{"compound": "Ir", "space_group": "Fm-3m", "system": "cleavage through a sheet of In on Ir sites in the (111) plane, 3.91 In per nm² or 1 per 4 primitive cells of the plane, neutral cell, cut between atomic planes 2.22 Å apart", "method": "RPBE on rescaled r2SCAN geometries", "remark": "the same calculation in r2SCAN missed its lab check", "relaxed ΔW_sep per In atom (bulk-to-surface E_seg, negative if embrittling) [eV]": -1.55, "relative shift of the relaxed separation work from the pure-crystal value [%]": -22.8}